Computed values

1. Ti_Ga at the 180° (21$\bar{3}$0) domain wall in wurtzite GaN, kinked IDB*, kink spacing 2½ cells, migrating by kink motion, charge state +1, one defect per 87 Å² of wall: r2SCAN+rVV10 (remark: not checked against measurements; uncorrected for its images' field, which can attract the wall) defect binding energy at the domain wall, where positive values favor binding 0.187 eV, energy difference between the two domains (absolute value) 0.000 eV
2. (Mg_Zn)₂ complex at the 180° domain wall lying in the (21$\bar{3}$0) plane of wurtzite ZnO, IDB* wall with one kink per 2.5 unit cells, moving by kink propagation, q = 0, defect sites (0.333, 0.667, 0) and (-0.667, -0.333, 0) in the non-polar parent cell, wall area per defect 89 Å²: PBEsol on r2SCAN+rVV10 geometries (remark: not checked against measurements) defect binding energy at the domain wall, where positive values favor binding 0.027 eV, energy difference between the two domains (absolute value) 0.001 eV
3. Al-doped 180° (100) domain wall (Al on the Zr site) in the polar orthorhombic Pca2_1 phase of ZrO$_{2}$, no sign change of the tetragonal X$_{2}$⁻ mode, polar layers in register, net charge -1, defect at fractional position (0, 0, 0) of the nonpolar parent, wall area 51 Å² per defect: LDA on r2SCAN+rVV10 geometries (remark: not checked against measurements; the fixed cell favours places midway through a step; the wall is held partway through a step, so it depends on the defects' spacing; uncorrected for its images' field, which can attract the wall) defect binding energy at the domain wall, where positive values favor binding 0.205 eV
4. Mg-doped 180° (100) domain wall (Mg on the Hf site) in the polar orthorhombic Pca2_1 phase of Hf$_{0.5}$Zr$_{0.5}$O$_{2}$, opposite tetragonal pattern on the two sides of the wall, polar layers matched, alternating cation layers along c, in the -2 charge state, at (0, 0, 0) of the non-polar parent cell, 51 Å² wall area per defect: r2SCAN on r2SCAN+rVV10 geometries (remark: not checked against measurements; the wall slides freely from some places; uncorrected for its images' field, which can attract the wall) defect binding energy at the domain wall, where positive values favor binding 0.257 eV
5. Y substituting for Ti at the head-to-tail 90° (101) domain wall in tetragonal PbTiO$_{3}$, defect charge -1, position (0.5, 0.5, 0.5) in the cell of the nonpolar reference structure, wall area per defect 89 Å²: r2SCAN+rVV10 (remark: not checked against measurements; the periodic cell distorts the wall's potential step; uncorrected for its images' field, which can attract the wall) defect binding energy at the domain wall, where positive values favor binding 0.128 eV, energy difference between the two domains (absolute value) 0.000 eV
6. Mn in place of Zn at the 180° domain wall on (21-30) in wurtzite ZnO, an IDB* with a kink every 2½ cells, whose step moves those kinks, charge 0, one defect per 89 Å² of wall: r2SCAN+rVV10 (remark: not checked against measurements) defect binding energy at the domain wall, where positive values favor binding 0.018 eV, energy difference between the two domains (absolute value) 0.000 eV
7. La-doped 180° (010) domain wall (La on the Hf site) in the polar orthorhombic Pca2_1 phase of HfO$_{2}$, same tetragonal pattern either side, aligned polar layers, biaxial strain of -2% across the polar axis, charge state -1, defect position (0, 0, 0) relative to the non-polar parent cell, one defect per 52 Å² of wall: PBEsol on r2SCAN+rVV10 geometries (remark: not checked against measurements; the wall slides freely from some places; uncorrected for its images' field, which can attract the wall) defect binding energy at the domain wall, where positive values favor binding 0.360 eV